Simulation summary

At the r²SCAN level, the recoil ejection of Cl from the surface of H-passivated Si(100)-2×1 (one H on every dimer atom) after H-to-Cl exchange at an areal density of 6.8 nm⁻² (outermost Cl atom with 1 Cl-Si bond to the surface, recoil along the outward surface normal, 1.18 nm² cell, 0 K) (remark: Bader's method divides the host's own bonds unreliably) shows a mean Bader charge of the Si bonded to it (before the kick) of 0.67 e.